Task: estimate the PET-MAD-S 1.6 (machine-learned potential) result for the neutral Te vacancy (next to 3 Sb) in Hg2Sb2Te5 (P-3m1) (36-atom cell, from the pure elements) (remark: doubtful: it includes the strain energy of another functional's geometry).
Answer: formation energy E_f 0.9 eV

Q: What does PET-OMAD-S (machine-learned potential) give for the neutral Zr vacancy in zirconium diarsenide (ZrAs2) (Pnma) (24-atom cell, Zr-rich)?
A: The formation energy E_f is 4.1 eV.

Task: estimate the DFT-r2SCAN result for the neutral Si vacancy (site 5 of 5) in ordered Si2.5Ge0.5C2 (Cm) (30-atom cell, from the pure elements) (remark: doubtful).
Answer: formation energy E_f 0.0 eV

Q: What does DFT-PBEsol give for the neutral Al vacancy (site 3 of 4) in InAl2N3 (P3m1) (36-atom cell, from the pure elements)?
A: The formation energy E_f is 8.4 eV.

Q: What does DFT-r2SCAN give for a neutral Ag vacancy in SrAg2Ge2 (I4/mmm) (25-atom cell, from the pure elements)?
A: The formation energy E_f is 1.0 eV.

Task: estimate the SevenNet-0 (machine-learned potential) result for the neutral Ni vacancy in RuNiSi4 (P4/mmm) (24-atom cell, from the pure elements).
Answer: formation energy E_f 1.7 eV

Task: estimate the DFT-PBE result for the neutral Mg vacancy in SrMgSe2 (R-3m) (under -1.5% of biaxial strain in the (0001) plane ({111} on the underlying cubic axes), 28-atom cell, from the pure elements) (remark: doubtful: it includes the strain energy of another functional's geometry).
Answer: formation energy E_f 4.9 eV

Task: estimate the LAK result for the neutral H self-interstitial in H2InCrO4 (Pm) (32-atom cell, from the pure elements) (remark: doubtful: it includes the strain energy of another functional's geometry).
Answer: formation energy E_f 1.8 eV

Q: What does DFT-PBE give for a neutral Hf vacancy in HfPdSi (Pnma) (24-atom cell, from the pure elements)?
A: The formation energy E_f is 3.8 eV.

Task: estimate the DFT-r2SCAN result for a neutral Ir vacancy in A15 Ti3Ir (Pm-3n) (32-atom cell, Ir-rich).
Answer: formation energy E_f 5.1 eV

Q: What does SevenNet-0 (machine-learned potential) give for the neutral Ca vacancy in calcium nitride bromide (Ca2NBr) (R-3m) (under +2.25% of biaxial strain in the (0001) plane (on the ordered crystal's own axes), 28-atom cell, from the pure elements)?
A: The formation energy E_f is 3.6 eV.

Q: What does DFT-PBEsol give for a neutral Co antisite on the Ag site in CoAg (R-3m) (32-atom cell, Co-rich)?
A: The formation energy E_f is 0.8 eV.

Q: What does DFT-r2SCAN give for a neutral Ga antisite on the Al site in ZnAlGaSe4 (I-4) (35-atom cell, from the pure elements)?
A: The formation energy E_f is 0.8 eV.

Task: estimate the DFT-PBE result for a neutral Sc antisite on the Ta site in scandium tantalate (ScTaO4) (Cmmm) (under -1.6% of biaxial strain in the (001) plane ({001} on the underlying tetragonal axes), 24-atom cell, from the pure elements) (remark: doubtful: it includes the strain energy of another functional's geometry).
Answer: formation energy E_f 3.1 eV

Q: What does DFT-PBE give for a neutral Al vacancy in GaAl2As3 (Imm2) (30-atom cell, from the pure elements) (remark: doubtful: it includes the strain energy of another functional's geometry)?
A: The formation energy E_f is 3.7 eV.

Q: What does DFT-PBE give for the neutral O vacancy (site 3 of 3) in MgZn2O3 (Cmc21) (24-atom cell, from the pure elements)?
A: The formation energy E_f is 4.2 eV.

Task: estimate the DFT-r2SCAN result for a neutral S vacancy in PbSnSSe (Pmm2) (32-atom cell, from the pure elements).
Answer: formation energy E_f 1.7 eV

Q: What does DFT-PBE give for a neutral Pb vacancy in PbGe7 (P3m1) (32-atom cell, Pb-rich) (remark: doubtful: it includes the strain energy of another functional's geometry)?
A: The formation energy E_f is -0.6 eV.

Q: What does DFT-PBE give for the neutral Cd self-interstitial in ordered Mg0.25Cd0.25Zn0.5O (P3m1) (32-atom cell, from the pure elements) (remark: doubtful: it includes the strain energy of another functional's geometry)?
A: The formation energy E_f is 3.6 eV.

Q: What does PBE+D3(BJ) give for the neutral S vacancy (next to 3 W) in WVS4 (P-6m2) (24-atom cell, from the pure elements)?
A: The formation energy E_f is 3.5 eV.

Task: estimate the PET-OMat-S (machine-learned potential) result for a neutral Zr antisite on the Hf site in ordered SrHf0.5Zr0.5O3 (P4/mbm) (40-atom cell, from the pure elements).
Answer: formation energy E_f 0.5 eV

Task: estimate the MACE-MPA-0 (machine-learned potential) result for the neutral Ga vacancy (next to 8 Ga, 2 Nb and 2 V) in NbVGa6 (C2/m) (24-atom cell, from the pure elements).
Answer: formation energy E_f 0.9 eV

Task: estimate the vdW-DF-cx result for the neutral Te vacancy (site 1 of 2) in ordered InTe0.5Se0.25S0.25 (P3m1) (32-atom cell, from the pure elements) (remark: doubtful: it includes the strain energy of another functional's geometry).
Answer: formation energy E_f 1.7 eV

Task: estimate the DFT-PBEsol result for the neutral Ti vacancy (site 2 of 2) in ordered TiSi0.5Ge0.5 (Pmmm) (32-atom cell, from the pure elements).
Answer: formation energy E_f 1.9 eV